Mn at the In position (site 2 of 2) in gamma-indium(II) selenide (space group R3m, #160) (1-in-14 replacement) was studied in r2SCAN+D3(BJ) (remark: doubtful: the moment doesn't fit the electron count, so bands are partly filled on this k-mesh), where its net spin magnetic moment per cell equals 4.25 μB and its largest single-site spin moment (m_max) equals 4.217 μB.

A neutral H vacancy defect in KPO₂H₂ (space group C2/c, #15) (calculated in a cell of 24 atoms) was studied in DFT-LDA, where its net spin magnetic moment per cell equals 1 μB.

Within r²SCAN, Ba at the Rb position in Rb₂LiInF₆ (space group Fm3̄m, #225) (1-in-8 replacement) (remark: doubtful) is found to have a net spin magnetic moment per cell of 0.407 μB and a largest single-site spin moment (m_max) of 0.020 μB.

Au at the Si position in magnesium metasilicate ilmenite (with 25% gold) was studied in GGA-PBEsol, where its net spin magnetic moment per cell equals 1 μB and its largest single-site spin moment (m_max) equals 0.357 μB.

A neutral F vacancy defect (site 4 of 6) in Ag₃SbF₁₂ (space group P1̄, #2) (calculated in a cell of 32 atoms) was studied in HSE (remark: doubtful), where its net spin magnetic moment per cell equals 1 μB.

Within mBEEF, In at the vanadium position in TaVO₅ (space group Pnma, #62) (1-in-4 replacement) is found to have a net spin magnetic moment per cell of 2 μB and a largest single-site spin moment (m_max) of 0.613 μB.

H substituting for O (2-fold site) in MgV2O6 (space group C2/m) (1 in 36) was studied in DFT-LDA, where its net spin magnetic moment per cell equals 1 μB and its largest single-site spin moment (m_max) equals 0.887 μB.

A neutral S vacancy defect (next to 1 Hf and 2 V) in Hf₂VSnS₈ (space group P2/m, #10) (calculated in a cell of 36 atoms) was studied in r²SCAN, where its net spin magnetic moment per cell equals 5 μB and its largest single-site spin moment (m_max) equals 1.861 μB.

A neutral F vacancy (next to 2 Ca, 8 F, 1 La and 1 Na) in NaCaLaF6 (space group P3) (27-atom cell) was studied in r²SCAN, where its net spin magnetic moment per cell equals 1 μB and its largest single-site spin moment (m_max) equals 0.105 μB.

Zr at the Ta position (site 1 of 2) in LaYTa₂O₈ (space group C2, #5) (1-in-4 replacement) was studied in SCAN, where its net spin magnetic moment per cell equals 1 μB and its largest single-site spin moment (m_max) equals 0.201 μB.

S at the P position (next to 1 Al and 3 In) in ordered In₀.₂₅Al₀.₇₅P₀.₅As₀.₅ (space group P3m1, #156) (1-in-18 replacement) was studied in DFT-LDA (remark: doubtful), where its net spin magnetic moment per cell equals 0.375 μB and its largest single-site spin moment (m_max) equals 0.007 μB.

Mg at the Ge position in perovskite zinc metagermanate (space group Pnma, #62) (1-in-8 replacement) was studied in r²SCAN, where its net spin magnetic moment per cell equals 2 μB and its largest single-site spin moment (m_max) equals 0.170 μB.

Within AK13, Ge substituting for O in NiO (space group R-3m) (1 in 32) is found to have a net spin magnetic moment per cell of 0.004 μB and a largest single-site spin moment (m_max) of 1.532 μB.

Within r2SCAN50, a neutral Mg vacancy defect (site 1 of 3) in Mg₃Cd₃S₅Se (space group Pm, #6) (calculated in a cell of 24 atoms) (remark: doubtful) is found to have a net spin magnetic moment per cell of 2 μB.

Within r2SCAN+rVV10, Ga substituting for Ge in CoGeO3 (space group C2/c) (1 in 8) is found to have a net spin magnetic moment per cell of 25 μB and a largest single-site spin moment (m_max) of 2.757 μB.

C at the N position in a sheet of zirconium chloronitride (ZrNCl) (1-in-8 replacement) was studied in HSEsol (remark: doubtful), where its net spin magnetic moment per cell equals 0.500 μB and its largest single-site spin moment (m_max) equals 0.242 μB.

Within r2SCAN+rVV10, Y substituting for Mg in orthorhombic MgSiN2 (space group Pna21) (1 in 8) is found to have a net spin magnetic moment per cell of 1 μB.

Within r²SCAN, a neutral O vacancy defect (next to 1 Cr and 2 Pd) in a sheet of CrPd₂O₆ (calculated in a cell of 27 atoms) is found to have a net spin magnetic moment per cell of 6 μB and a largest single-site spin moment (m_max) of 2.056 μB.

Within GGA-PBEsol, Cu substituting for Ti in TiO2-II (space group Pbcn) (12.5% Cu) is found to have a net spin magnetic moment per cell of 1 μB and a largest single-site spin moment (m_max) of 0.423 μB.

Fe at the Ni position in wolframite-type nickel(II) molybdate (1-in-4 replacement) was studied in PBEsol+SOC (remark: not the ground state), where its net spin magnetic moment per cell equals 9.986 μB, its largest single-site spin moment (m_max) equals 3.729 μB and its magnitude of the largest atomic orbital magnetic moment equals 0.143 μB.

Within OFR2, Se at the I position in Ba₂AgO₆I (space group R3̄, #148) (1-in-4 replacement) (remark: doubtful) is found to have a net spin magnetic moment per cell of 0.000 μB and a largest single-site spin moment (m_max) of 0.000 μB.

Hg substituting for Na in NaLiZnTe2 (space group P3m1) (1 in 9) was studied in vdW-DF2 (remark: doubtful), where its net spin magnetic moment per cell equals 0.456 μB and its largest single-site spin moment (m_max) equals 0.104 μB.

Within MVS, Pb at the W position in scheelite-type barium tungsten oxide (with 25% lead) is found to have a net spin magnetic moment per cell of 1.998 μB and a largest single-site spin moment (m_max) of 0.572 μB.

Within r2SCAN+rVV10, Co at the Li position in K₂LiSb (space group Cmcm, #63) (1-in-8 replacement) is found to have a net spin magnetic moment per cell of 2 μB and a largest single-site spin moment (m_max) of 1.959 μB.

A neutral Y vacancy defect (site 3 of 3) in La₂Y₃LuO₉ (space group P3m1, #156) (calculated in a cell of 45 atoms) was studied in GGA-PBEsol, where its net spin magnetic moment per cell equals 3 μB and its largest single-site spin moment (m_max) equals 0.213 μB.

Within HLE16, Li substituting for Al in AlSb (space group F-43m) (1 in 27) (remark: doubtful) is found to have a net spin magnetic moment per cell of 1.994 μB.

A neutral Na-on-In antisite in NaCd2InS4 (space group I-42m) (32-atom cell) was studied in r²SCAN, where its net spin magnetic moment per cell equals 1.926 μB and its largest single-site spin moment (m_max) equals 0.276 μB.

A neutral H vacancy in hexagonal LaH3O3 (space group P63/m) (28-atom cell) was studied in GGA-PBEsol, where its net spin magnetic moment per cell equals 1 μB and its largest single-site spin moment (m_max) equals 0.710 μB.

A neutral Cr-on-Li antisite defect in LiCrS₂ (space group C2/m, #12) (calculated in a cell of 32 atoms) was studied in GGA-PBEsol, where its net spin magnetic moment per cell equals 4.956 μB and its largest single-site spin moment (m_max) equals 3.352 μB.

Neutral F at an interstitial site in rubidium tellurate (Rb₂TeO₄) (space group I4/mmm, #139) (calculated in a cell of 35 atoms) was studied in r²SCAN, where its net spin magnetic moment per cell equals 1 μB and its largest single-site spin moment (m_max) equals 0.137 μB.

Within r2SCAN+D3(BJ), Ag at the Te position (6-fold site) in Te₄O₉ (space group R3̄, #148) (1-in-8 replacement) is found to have a net spin magnetic moment per cell of 0.999 μB and a largest single-site spin moment (m_max) of 0.072 μB.

Within r2SCAN+rVV10, Ni substituting for Mn in CsMnF4 (space group P4/n) (1 in 4) is found to have a net spin magnetic moment per cell of 13 μB and a largest single-site spin moment (m_max) of 3.322 μB.